Calculated properties

| crystal | space group | system | theory | remark | result |
|---|---|---|---|---|---|
| bilayer of GaSe-type Ga2SSe (S-Ga-Ga-Se from the bottom) on GaSe in AbbA BaaB stacking | - | atomic planes listed from the bottom, A/B/C for anions, layers strained to share one in-plane unit cell | HSE06-D3(BJ) on r²SCAN+rVV10 geometries | not checked against measurements | ΔV (top vacuum − bottom vacuum) 202.8 mV |
| pristine Ir(111) | - | C atom (bonded to H, 2 C and Co, and to Ir of the surface) of intact adsorbed CoCp2, coverage = 0.98/nm2 | RPBE ΔSCF on r²SCAN+rVV10 geometries | not checked against measurements; partly dissociated, with a bond stretched by over 18%; may be in another magnetic state | E_B(C 1s) + Φ(adsorbate-free surface) − E_B(C 1s of C bonded to 4 H in gas-phase CH4) -1.36 eV |
| SiHMe3 adsorbed on bare monoclinic HfO2(001) | - | coverage 0.95 per nm², reacted: split into SiC3H9 (on Hf and O) and H (on Hf), 1 Si-H bond opened | HSE06-D3//r²SCAN+rVV10 | not checked against measurements; the surface is metastable, as it has a lower form; other products may be lower | reactive adsorption energy from the gas (negative if exothermic) -2.55 eV |
| monoclinic Ga2O3 | - | Ca_Ga-C_O complex, charge 0, spin 1/2, on the O site with 3 Ga at a mean 1.91 Å and the Ga site with 6 O at a mean 2.00 Å, about C1 symmetry, nucleus: Ca with 5 O at 2.16 to 2.34 Å and 1 C at 2.58 Å, part of the defect, 2.58 Å from the atom with the most spin | DD-PBE0 on HSE06 geometries | the isotropic part lacks core polarization | isotropic ⁴³Ca hyperfine coupling a -19.4 MHz; anisotropic ⁴³Ca hyperfine constant b (A∥ = a + 2b) -2.64 MHz |
| coherent epitaxial Nb layer on clean c-TaN(100) | - | 1 monolayer | r²SCAN+rVV10 | depends on the slab's thickness, as the crystal is unstable; includes a change of the substrate itself; a soft, vacancy-free slab, unlike the real crystal | q_Bader per atom (first layer) 0.31 e; surface-layer spin moment per atom, magnitude, from Hirshfeld analysis 0.23 μ_B |
| hydroxylated, reconstructed SrO-terminated (001) surface of tetragonal SrTiO3, with OH bridging two Sr and lattice OH, after replacing 6.6 OH per nm² by F | - | removal of one surface atom as SrF2(g), 1.21 nm² surface cell | RPBE//r²SCAN+rVV10 | not checked against measurements; an upper bound | minimum removal energy over the sites sampled, any ligands coming from the surface 2.79 eV |
| alpha-Al2O3 | R-3c | Ga on Al's site next to Zn on Al's site, charge +1, spin 1, about C1 symmetry, nucleus: O with 3 Al at 1.89 to 1.96 Å and 1 Zn at 2.07 Å, 2.63 Å from the atom with the most spin | PBEsol on HSE06 geometries | HSE06, which gave the structure, may spread the hole too far | isotropic ¹⁷O hyperfine constant A_iso -8.94 MHz; A_dip(¹⁷O) (A∥ = A_iso + 2A_dip) -17.7 MHz; ¹⁷O C_Q -3.76 MHz; atomic spin population (Voronoi partitioning) 0.233 electrons |
| NiCl* → Ni* + Cl* on Al-terminated Ni2Al3(10-11) | - | - | rev-vdW-DF2 | - | d_TS(Ni-Cl), breaking bond 3.02 Å; absolute value of the transition-state imaginary frequency, frozen slab 78 cm^-1; net charge on the adsorbate at the saddle point (Bader partitioning) -2.50 e; zero-point energy contribution to the forward activation barrier -0.01 eV |
| aqueous [Mn(SO4)2(H2O)4]²⁻ | - | octahedral, sextet, ligand bound by 2 sulfuryl O; ligand, in any protonation state: sulfate | B3LYP-D4/C-PCM with no outer waters | - | largest harmonic vibrational wave number ν̃ 3809 cm^-1 |
| hydroxylated anatase TiO2(001) surface (4.7 terminal OH/nm²) | - | F atom (bonded to Mo, and to Ti of the surface; F-Mo 2.06 Å, F-surface Ti 2.07 Å) of intact adsorbed MoF6, coverage = 0.78/nm2 | PBEsol ΔSCF on r²SCAN+rVV10 geometries | not checked against measurements; the real surface's full reconstruction is left out; at best metastable, as a reacted form is lower | F 1s core-level shift (CLS) from the line of F bound to Mo in gas-phase MoF6 -2.60 eV |
| wurtzite AlN | P63mc, #186 | point defect Li_Al, charge +1, spin 3/2, about C3v symmetry, nucleus: N with 3 Al at 1.87 Å and 1 Li at 2.01 Å, 3.28 Å from the atom with the most spin | HSE06 | - | local p-channel spin population (PAW-sphere projection) 0.169 electrons |
| amorphous oxide of Ga and Zn in the atomic ratio 2:1 | - | Ga atom (bonded to 4 O; 3.55 Å from the defect) at an O vacancy (charge +2; the missing O was bonded to 2 Ga and 1 Zn; nearest metals Ga at 1.9 Å, Ga at 2.2 Å, Zn at 2.5 Å, Ga at 3.4 Å and Ga at 3.5 Å) | LAK on r²SCAN geometries | such values missed their lab check; a learned potential made the glass | C_Q (e²qQ/h) of ⁷¹Ga -18.5 MHz |
| a (001) superlattice of perovskite BaTiO3 and BaSnO3 | - | 2 and 2 cation planes in turn, stress-free, space group Amm2 | r²SCAN+rVV10 | not checked against measurements | average bond length at the Ba sites 2.875 Å; minimum first-shell bond length R_min of Ba 2.773 Å; ECoN(Ba) 11.9; largest barium shift from the ideal position 0.12 Å; average bond length at the Ti sites 1.931 Å; minimum first-shell bond length R_min of Ti 1.850 Å |
| GaAlAs2 in the P-4m2 structure with 6.25% substitution of Ga by Si (6.8×10²⁰ cm⁻³) | - | ordered alloy, neutral dopants in a periodic supercell, undoped r2SCAN lattice parameters, without SOC | r2SCAN | not checked against measurements | undoped-host Γ-valley offset E_Γ − E_c 0.074 eV; Δ(E_Γ − E_c) of the Γ conduction valley on doping 0.012 eV; Γ→M conduction valley energy at fraction 0.94 relative to the conduction band edge (undoped host) 0.304 eV; doping-induced change in the separation from the CB minimum of the conduction valley at 0.94 along Γ→M 0.030 eV |
| SiH2Cl + GeH3Cl abstraction channel of the gas-phase SiH2Cl2 + GeH3 reaction | - | - | r²SCAN-D4//ωB97X-D3(BJ) | the same calculation in ωB97M-V missed its lab check on activation energies | ΔH‡ (298 K, doublet path, vs. separated reactants) 76.5 kJ/mol |
| borophosphosilicate glass with three B and two P to 14 Si (modelled as Si28B6P4O75) | - | reaction P-O + HBr → P-Br + H-O of one molecule with one P-O bond, at one 1.58 Å bond picked for a low transition state and for a low product, with the attacked P bonded to 4 O, and the leaving O to 1 P and 1 Si at an angle of 137° to the bond | PBE0-D3(BJ) on r²SCAN+rVV10 geometries | the same calculation in r2SCAN+rVV10 missed its lab check on reaction energies; the glass is a bond-switching model | energy change on reaction, starting from the free gas and the gas-free glass (negative when favoured) -0.11 eV |
| CH3NHCH2CH2N(CH3)CH3* → CH3N(CH3)CH2CH2NCH3* + H* on NiAl(100) | - | - | non-spin-polarized r²SCAN+rVV10//rev-vdW-DF2 in VASP | the same calculation in rev-vdW-DF2 missed its lab check; these minima needn't be the lowest | ΔE‡_fwd relative to the local minimum adjoining the TS on the reactant side 0.792 eV; reverse barrier height measured from the first local minimum past the saddle point 1.155 eV |
| the gas-phase reaction Mo(CO)5 + Si(OH)(CH3)(OSiH3)2 → MoH(OSi(CH3)(OSiH3)2)(CO)5 | - | second reactant: a molecular model of a silanol beside a methyl; surface modeled: a low-k organosilicate | ωB97X-D3(BJ) | the path may end in a higher isomer of the product | H···O distance for the cleaved bond in the product 3.65 Å; product Mayer bond order for the broken hydrogen–oxygen bond 0.00; MBO(Mo–H) for the new bond in the product 0.69 |
| MgCl2(10-14) slab | - | ligand transfer Cl* + SiI(CH3)3 → I* + SiCl(CH3)3, which hands I to a top Mg atom (originally bonded to 5 Cl), 1.56 nm² surface cell | HSE06-D3(BJ)//r²SCAN+rVV10 | not checked against measurements | ΔE_ads before reaction (negative if bound) -0.76 eV; overall reaction energy, separated reactants to separated products -0.11 eV; energy of the adsorbed product state with respect to the separated reactants -0.20 eV |
| amorphous oxide of In and Ga in the atomic ratio 1:1 | - | O atom (bonded to 3 In and 1 Ga; 3.49 Å from the defect) at an O vacancy (charge 0; the missing O was bonded to 3 Ga; nearest metals Ga at 1.5 Å, Ga at 1.6 Å, Ga at 2.4 Å, In at 3.4 Å and Ga at 3.4 Å) | LAK on r²SCAN geometries | such values missed their lab check; a learned potential made the glass | ¹⁷O quadrupolar coupling constant C_Q -2.21 MHz |
| Al2Cu | I4/mcm, #140 | point defect Os_Al | r2SCAN | - | Os Bader charge -2.27 e; Os site moment, m(Os) 0 μ_B; relaxation volume -5.4 Å³; minimum Os-Al distance 2.47 Å; minimum Os-Cu distance 2.72 Å |
| NH2/NH-terminated β-Si3N4(0001) with 6.0 NH2 nm⁻² and 6.0 NH nm⁻² | - | C atom (in a molecule with no bond to the surface; bonded to 3 H and N; one of 8 alike) of intact adsorbed Hf(NMe2)4, coverage = 0.67/nm2 | r²SCAN+rVV10 | - | length of the shortest carbon–hydrogen bond 1.09 Å; longest C-H bond distance 1.10 Å; length of the C–N bond 1.45 Å; Δz above the uppermost heavy atom of the adsorbate-free surface 6.6 Å |
| amorphous In-Ga-Zn oxide (In:Ga:Zn = 1:1:4) | - | O atom (bonded to 1 In and 3 Zn; 3.78 Å from the defect) at interstitial H (charge -1; as a hydroxyl; nearest metals Zn at 2.5 Å, Zn at 2.5 Å, Zn at 2.5 Å, Zn at 2.8 Å and Ga at 3.2 Å) | r2SCAN | not checked against measurements; a learned potential made the glass; it may ionize in a larger cell; metals trap two of the electrons, and in HSE06 such forms are almost never as stable as charge +1; without the cell's charged background, about 0.2 eV higher per unit of positive charge; with the core hole its sign may differ | O 1s binding energy shift without final-state effects, relative to the O average in the defect-free film 0.50 eV; O 1s binding energy shift without final-state effects, relative to the same atom in the absence of the defect 0.10 eV |
| the gas-phase protolysis TaCl5 + PH3 → Ta(PH2)Cl4 + HCl | - | - | ωB97X-D3(BJ) | - | d(Ta-Cl) for the reacting bond of reactant 1 2.27 Å; Ta–Cl Mayer bond order in the first reactant (reacting bond) 1.22; Hirshfeld partial charge on the Ta atom of the first reactant 0.61 e; d(H–P) of the reacting bond in the second reactant 1.42 Å; MBO of the reacting H–P bond in reactant 2 0.98 |
| amorphous multicomponent oxide with In, Ga and Zn cations in a mole ratio of 3:1:1 | - | In atom (neighbours O at 2.03, 2.24, 2.28, 2.33 and 2.33 Å; H at 1.86 Å; nearest metal Ga at 3.15 Å; 1.86 Å from the defect) at interstitial H (charge -1; as H on metal; nearest metals In at 1.9 Å, In at 1.9 Å, Ga at 3.2 Å, Ga at 3.3 Å and Ga at 3.3 Å) | r2SCAN | not checked against measurements; a learned potential made the glass; usually not the lowest form at this charge; without the cell's charged background, about 0.2 eV higher per unit of positive charge; with the core hole its sign may differ | In 1s binding energy shift without final-state effects, relative to the In average in the defect-free film 0.15 eV; In 1s binding energy shift without final-state effects, relative to the same atom in the absence of the defect 0.00 eV |
| Si vacancy near the SiO2 interface with fully relaxed (001)-oriented Si0.75Ge0.25 | - | 7.9 angstroms inside the Si0.75Ge0.25 from interface 1, at a site with 1 Ge and 3 Si bonds | HSE06 | one site in one model; the defect moves or rebonds away from this site; this method missed its lab check | isotropic hyperfine coupling constant A_iso of the 73Ge nucleus with the most spin density, charge state -1 -130.8 MHz |
| one Nb atom on free-standing graphene with a divacancy whose 4 rim atoms are replaced by N and O in turn | - | - | rev-vdW-DF2 on r²SCAN+rVV10 geometries | the same calculation in r2SCAN+rVV10 missed its lab check | E_sheet + E_free atom − E_sheet+atom at the most stable site 6.88 eV; energy at the penetration transition state, referenced to the free atom -3.98 eV; ΔE_min (ref. adatom on pristine sheet) -5.41 eV; energy at the through-sheet saddle point with respect to an adatom on the defect-free sheet -2.52 eV |
| aqueous-phase scission of the silicon–oxygen bond in SiF3-OSi(OH)3 (a molecular model for SiO2) by the HF2⁻ ion | - | associative pathway, 4 additional explicit waters, etchant concentration 1 mol/L | ωB97M-V/C-PCM//B3LYP-D4 | this method missed its lab check | product-complex free energy at 25 °C, referenced to the free reactants -48.9 kJ/mol |
| MoSi2 | I4/mmm, #139 | (001) cleavage through a layer of substitutional Sc on Mo sites, C11b structure with 2.44 Sc atoms per nm² (equivalently 1 per 4 2D primitive cells), neutral cell, separation between planes 1.33 Å apart, both faces terminated by Si, relaxed fracture surface with Sc on it | r2SCAN | - | E_vac − E_F (of the face with Sc) 4.4 eV |
| BN | F-43m, #216 | point defect Au_B, growth conditions chosen to minimise the dopant's formation energy, chemical potentials of 0 eV (Au) and -1.6 eV (B) referenced to the elements | r²SCAN with HSE06 band edges | not converged with the cell's size; the defect may not keep this charge in a larger cell; an unsure finite-size correction; not checked against measurements | defect formation energy at the valence band maximum (q = +3) 11.63 eV |
| bare Pt(111) | - | ordered monolayer of the thiol C11H24OS (R-SH → RS* + ½ H2, R = 11-hydroxyundecyl) | optB88-vdW on rev-vdW-DF2 geometries | this kind of calculation missed its lab check | packing density with the lowest energy per molecule among 3.75, 4.28 and 5 3.75 molecules/nm² |
| zero-bias junction of FE Hf0.5Zr0.5O2(001) (Pca2_1) with O-terminated IrO2(100) on both sides | - | 8 cation planes thick, ordered alloy, rutile IrO2 strained to fit the film, abrupt single-domain model, polarization counted from cubic fluorite, with 1/2 O removed for each outermost cation at its top interface, at the top electrode | PBEsol on r²SCAN+rVV10 geometries | the same calculation in r2SCAN+rVV10 missed its lab check; an electrode reconstructed; includes any change in the interface's bonding | Φ_n(P away from electrode) − Φ_n(P toward electrode) 0.60 eV |